* wurtzite AlN, Na incorporated on the Al sublattice, charge -2, no free-carrier scattering, 1e20 defects/cm³, averaged over directions: r2SCAN + T-matrix and Boltzmann transport (remark: this method missed its lab check on dopants that give free carriers; the defect's scattering is probably a little low) κL (300 K, defect IFC perturbation only) 171 W m-1 K-1
* diamond-cubic Ge (Fd-3m), C on Ge's site, neutral, 1e20 defects/cm³: r2SCAN + T-matrix and Boltzmann transport (remark: this method missed its lab check) lattice thermal conductivity at 300 K with defect scattering from the mass difference only 51.9 W m-1 K-1, κL (300 K, defect IFC perturbation only) 50.0 W m-1 K-1